First-principles data

Task: estimate the r²SCAN result for the (100) surface of tetragonal MnFe7 (I4/mmm, tetragonal) (film 9.9 angstroms in thickness).
Answer: magnetization M 2.85 μB/atom

Task: estimate the PBEsol+SOC result for the (010) surface of orthorhombic MnAlSi (Pnma, orthorhombic) (film 4.5 angstroms in thickness) (remark: doubtful).
Answer: magnetization M 0.67 μB/atom

Q: What does GGA-PBEsol give for GdY2Ag3In3 (Amm2)?
A: The magnetization M is 0.79 μB/atom.

Q: What does HSE give for the (10-10) surface of hexagonal CsNiI3 (P6_3/mmc, hexagonal) (film 6.8 angstroms in thickness) (remark: not the ground state)?
A: The magnetization M is 0.40 μB/atom.

Task: estimate the r²SCAN result for monoclinic MnNi4 (C2/m, monoclinic).
Answer: magnetization M 1.31 μB/atom
In experiments on Ni0.8Mn0.2 (alloy), the saturation moment per atom is 0.43 μB (96 K, at elevated temperature, not extrapolated to 0 K, magnetization).

Q: What does r²SCAN give for tetragonal Fe5S4 (I4/m, tetragonal)?
A: The magnetization M is 0.86 μB/atom.

Task: estimate the r²SCAN result for a (110) film of Sn3AsTe2 (ca. 12 Å thick, in the ordered crystal's own setting, outermost Sn sites occupied by Ti).
Answer: magnetization M 0.23 μB/atom

Task: estimate the N12 result for orthorhombic cobalt tellurite (CoTeO3) (Pnma, orthorhombic) (remark: not the ground state).
Answer: magnetization M 0.60 μB/atom

Task: estimate the HISS result for tetragonal Fe5Al4Si (P4/mmm, tetragonal) (remark: doubtful: the run may have ended in a false, metastable or unconverged electronic or spin state).
Answer: magnetization M 0.32 μB/atom

Q: What does HSE give for a (100) film of gadolinium vanadate (GdVO4) (≈7 Å thick, O → S substitution at the outermost O sites)?
A: The magnetization M is 1.17 μB/atom.

Q: What does PBEsol+U give for the (001) surface of tetragonal Mg4VO5 (I4/m, tetragonal) (film 8.5 angstroms in thickness) (remark: not the ground state)?
A: The magnetization M is 0.30 μB/atom.

Task: estimate the GGA-PBEsol result for monoclinic NbV3As4Te4 (C2, monoclinic).
Answer: magnetization M 0.22 μB/atom

Task: estimate the r²SCAN result for the (110) surface of tetragonal PtNi5 (P4/mmm, tetragonal) (film 3.6 angstroms in thickness).
Answer: magnetization M 0.74 μB/atom

Q: What does TASK give for tetragonal ScCrO4 (I4_1/amd, tetragonal)?
A: The magnetization M is 0.17 μB/atom.

Task: estimate the r²SCAN result for cubic MnGa12 (Im-3, cubic).
Answer: magnetization M 0.22 μB/atom

Q: What does PBEsol+SOC give for hexagonal ZrFe3B2 (P6/mmm, hexagonal)?
A: The magnetization M is 0.40 μB/atom.

Task: estimate the r²SCAN result for trigonal LaRuSbO6 (P312, trigonal).
Answer: magnetization M 0.22 μB/atom

Task: estimate the HSEsol result for the (001) surface of Co2PtNi2 (C2/m) (8.1 Å film) (remark: doubtful: the run may have ended in a false, metastable or unconverged electronic or spin state).
Answer: magnetization M 1.38 μB/atom

Q: What does r²SCAN give for rhombohedral TiVWFe9 (R3m, rhombohedral) (remark: doubtful)?
A: The magnetization M is 1.22 μB/atom.

Q: What does r²SCAN give for the (0001) surface of trigonal Ru2Co (P-3m1, trigonal) (film 12.6 angstroms in thickness)?
A: The magnetization M is 1.01 μB/atom.

Task: estimate the optB88-vdW result for hexagonal UPdIn (P-62m, hexagonal).
Answer: magnetization M 0.78 μB/atom
As measured, it has a saturation moment per atom of 0.05 μB (Fe2P type, polycrystal, 4.2 K, spontaneous moment).

Q: What does r²SCAN give for a (11-20) film of TiCoAl2 (ca. 8 Å thick, in the ordered crystal's own setting, outermost Al sites occupied by Ge) (remark: doubtful: the run may have ended in a false, metastable or unconverged electronic or spin state)?
A: The magnetization M is 0.50 μB/atom.

Task: estimate the LDA result for CoGaGe (P4/nmm).
Answer: magnetization M 0.14 μB/atom

Task: estimate the r²SCAN result for a (10-10) film of VAl5 (about 13 Å thick ({11-20} on the underlying hexagonal axes), with Tl for the outermost Al) (remark: doubtful).
Answer: magnetization M 0.24 μB/atom